Task: estimate the revPBE result for WMoCuAl5 (space group No. 123).
Answer: DOS within ~0.4 eV of EF 0.180 states/eV per atom

Task: estimate the LDA result for bcc elemental barium.
Answer: DOS within ~0.4 eV of EF 1.352 states/eV per atom

Q: What does PBE+D3(BJ) give for a neutral S vacancy (site 1 of 8) in NbWMo2S8 (space group P1) (24-atom cell) (remark: doubtful: it relaxed to a cell whose proportions differ from the given one's by over 8%)?
A: The DOS within ~0.4 eV of EF is 0.295 states/eV per atom.

Q: What does LAK give for WN (space group P3m1) (under +1.2% of biaxial strain in the (0001) plane)?
A: The DOS within ~0.4 eV of EF is 0.519 states/eV per atom.

Task: estimate the PBEsol result for a neutral nitrogen-site vacancy (V_N) (site 1 of 3) in HfZrTiN3 (space group No. 44) (30-atom simulation cell).
Answer: DOS within ~0.4 eV of EF 0.388 states/eV per atom

Task: estimate the PBE result for cadmium on the aluminum site (Cd_Al) (site 5 of 5) in ordered W0.5Mo0.5Al5 (space group No. 149) (sublattice concentration 1/40).
Answer: DOS within ~0.4 eV of EF 0.202 states/eV per atom

Task: estimate the WC result for Ti2NbTa2C5 (space group No. 160).
Answer: DOS within ~0.4 eV of EF 0.315 states/eV per atom

Q: What does r²SCAN+D3(BJ)-ATM give for a neutral scandium-site vacancy (V_Sc) in ScAgSn (space group No. 157) (27-atom simulation cell)?
A: The DOS within ~0.4 eV of EF is 0.373 states/eV per atom.

Task: estimate the r2SCAN result for a neutral gold-on-indium antisite defect (Au_In) in AuAg9In2 (space group No. 123) (24-atom simulation cell) (remark: doubtful).
Answer: DOS within ~0.4 eV of EF 0.254 states/eV per atom

Task: estimate the PBE result for Ti2TaRu3 (space group P4/mmm).
Answer: DOS within ~0.4 eV of EF 0.543 states/eV per atom

Q: What does PBE give for tantalum on the zirconium site (Ta_Zr) in ordered Hf0.2Zr0.4Ti0.4N (space group No. 12) (25% Ta substitution)?
A: The DOS within ~0.4 eV of EF is 0.408 states/eV per atom.

Task: estimate the rev-vdW-DF2 result for Cl substituting for S (site 1 of 3) in TaMoS3Se (space group P3m1) (1 in 12).
Answer: DOS within ~0.4 eV of EF 0.255 states/eV per atom

Q: What does PBEsol give for Cr5NbC6 (space group No. 47)?
A: The DOS within ~0.4 eV of EF is 0.829 states/eV per atom, the spin polarisation near the Fermi level is 29.08 % and the maximum atom-resolved spin moment is 1.166 Bohr magnetons.

Q: What does PBE give for a neutral aluminum-site vacancy (V_Al) (next to 8 Al, 2 Nb and 2 Ti) in TiNbAl6 (space group No. 12) (24-atom simulation cell)?
A: The DOS within ~0.4 eV of EF is 0.497 states/eV per atom.

Task: estimate the r2SCAN result for cobalt monoboride (space group No. 62) (remark: doubtful: the average over energy may be far from the value at the Fermi level itself, and can even change the other way).
Answer: DOS within ~0.4 eV of EF 0.278 states/eV per atom

Task: estimate the r²SCAN+SOC result for gallium on the zinc site (Ga_Zn) in NiZnAl4 (space group No. 97) (sublattice concentration 1/4).
Answer: DOS within ~0.4 eV of EF 0.343 states/eV per atom

Task: estimate the PBEsol result for the (0 1 0) face of MnP-type platinum monosilicide (7.2 Å thick film).
Answer: DOS within ~0.4 eV of EF 0.394 states/eV per atom

Q: What does r2SCAN give for a neutral lead-site vacancy (V_Pb) in PdPb2 (space group No. 140) (24-atom simulation cell)?
A: The DOS within ~0.4 eV of EF is 0.465 states/eV per atom.

Task: estimate the PBEsol result for lead on the molybdenum site (Pb_Mo) (next to 4 Mo and 4 W) in WMo2 (space group No. 12) (25% Pb substitution).
Answer: DOS within ~0.4 eV of EF 0.621 states/eV per atom

Q: What does r2SCAN give for LiNb2O5 (space group No. 59)?
A: The DOS within ~0.4 eV of EF is 0.105 states/eV per atom.

Task: estimate the PBEsol result for a neutral hafnium-site vacancy (V_Hf) (next to 2 C and 4 N) in Hf2CN (space group No. 123) (32-atom simulation cell).
Answer: DOS within ~0.4 eV of EF 0.184 states/eV per atom

Q: What does PBE+D3(BJ) give for a neutral hafnium-site vacancy (V_Hf) in ordered Hf0.5Ti0.5Se2 (space group No. 164) (24-atom simulation cell)?
A: The DOS within ~0.4 eV of EF is 0.502 states/eV per atom.

Task: estimate the LDA result for S substituting for N in θ-TaN (space group P-6m2) (1 in 18).
Answer: DOS within ~0.4 eV of EF 0.081 states/eV per atom

Task: estimate the PBE result for ordered Ga0.5Al0.5 (space group No. 39).
Answer: DOS within ~0.4 eV of EF 0.217 states/eV per atom

Task: estimate the SCAN result for Se substituting for N in TaNbN (space group P3m1) (1 in 9).
Answer: DOS within ~0.4 eV of EF 0.464 states/eV per atom

Q: What does PBE give for a neutral Pd vacancy in LaPd2As2 (space group I4/mmm) (25-atom cell)?
A: The DOS within ~0.4 eV of EF is 0.380 states/eV per atom.

Task: estimate the revPBE result for germanium on the boron site (Ge_B) in In2BAs3 (space group No. 156) (+3% biaxial strain in the (0001) plane (indexed on the ordered cell), 1 in 4) (remark: doubtful: the cells may differ in a second way, such as a distortion that only some of them made, so their differences needn't come from the stated change).
Answer: DOS within ~0.4 eV of EF 0.131 states/eV per atom

Task: estimate the PBE result for Nb substituting for Ti (site 2 of 2) in WTi4C5 (space group R-3m) (25% Nb).
Answer: DOS within ~0.4 eV of EF 0.316 states/eV per atom

Task: estimate the PBE+rVV10L result for TiTaNbC3 (space group No. 156).
Answer: DOS within ~0.4 eV of EF 0.325 states/eV per atom

Q: What does PBEsol give for Mg substituting for Zn (site 3 of 3) in CoZn3O4 (space group Pm) (1 in 12) (remark: doubtful)?
A: The DOS within ~0.4 eV of EF is 0.152 states/eV per atom.

Task: estimate the PBEsol result for iron on the cobalt site (Fe_Co) in CoNiCu2 (space group No. 119) (20% Fe substitution).
Answer: DOS within ~0.4 eV of EF 1.038 states/eV per atom, spin polarisation near the Fermi level -66.03 %, M_tot per cell 11.71 Bohr magnetons and maximum atom-resolved spin moment 2.759 Bohr magnetons

Q: What does PBE give for a neutral hydrogen interstitial defect (H_i) in strontium pernitride (space group No. 139) (24-atom simulation cell)?
A: The DOS within ~0.4 eV of EF is 0.516 states/eV per atom.